r²SCAN run on Rb2OsCl4Br2 (space group I4/mmm, No. 139) finished: lattice constant a = 7.179 Å, lattice constant c = 10.16 Å, density = 4.202 g/cm³, mean distance to the nearest neighbour = 2.654 Å, shortest distance between two atoms = 2.341 Å
SOGGA run on magnesium rhodium silicide Mg5Rh6Si (space group Cmmm, No. 65) (remark: doubtful: it includes the strain energy of another functional's geometry) finished: formation energy = -0.5 eV/atom
rev-vdW-DF2 run on intermetallic LaTa6Sn6 (space group P6/mmm, No. 191) finished: density of states within about 0.4 eV of the Fermi level = 0.377 states/eV per atom
r²SCAN run on RbNa2SbO4 (space group I-42m, No. 121) finished: volume = 17 Å³/atom
TM run on Zr4CuSe4S4 (space group F-43m, No. 216) finished: computed band gap = 0.0 eV
HSE06+D3 run on InGaTe2 (space group P3m1), sheet, 2 layers finished: computed smallest direct gap = 1.635 eV
r²SCAN run on iridium platinum silver oxide IrPt2AgO6 (space group R3, No. 146) finished: shear modulus (Hill average) = 36.17 GPa, Young's modulus (Hill average) = 101.5 GPa, elastic constant C11 = 287.5 GPa, elastic constant C12 = 192.9 GPa, elastic constant C13 = 145.1 GPa, elastic constant C33 = 161.5 GPa
GW (G0W0@PBEsol) run on sodium strontium tin iodide Na2SrSnI6 (space group R3, No. 146), Li_Na (site 2 of 2), sublattice concentration 1/6 finished: computed widest gap near the Fermi level = 4.214 eV, computed gap between filled and empty levels = 4.214 eV
AM05 run on intermetallic Fe3Pt4Ni2 (space group C2/m, No. 12) (remark: doubtful: it includes the strain energy of another functional's geometry) finished: formation energy = -0.2 eV/atom
optB88-vdW run on intermetallic LaRh (space group P2_1/m, No. 11) finished: volume = 24 Å³/atom
SOGGA run on titanium tantalum antimonide Ti2TaSb (space group P4/mmm, No. 123) finished: density of states within about 0.2 eV of the Fermi level = 0.753 states/eV per atom, mean Fermi velocity = 3.303 10⁵ m/s
HSE06 run on zirconium nickel gallium antimonide Zr2Ni4GaSb (space group P-3m1, No. 164) finished: density of states within about 0.4 eV of the Fermi level = 0.384 states/eV per atom
HSE06 run on MoRh3Zn2 (space group P4/mmm), (101) surface, 5.4 Å film finished: density of states within about 0.2 eV of the Fermi level = 0.382 states/eV per atom
CAM-B3LYP run on rubidium lithium zinc selenide RbLiZnSe2 (space group I-4m2, No. 119) finished: computed widest gap near the Fermi level = 5.595 eV, computed gap between filled and empty levels = 5.595 eV
r²SCAN run on CdHg3S2Te2 (space group Amm2, No. 38) finished: computed band gap = 0.0 eV
PBEsol run on intermetallic Fe4Co3 (space group I4/mmm, No. 139), (001) slab, 9.8-Å-thick slab finished: surface energy = 3.0 J/m2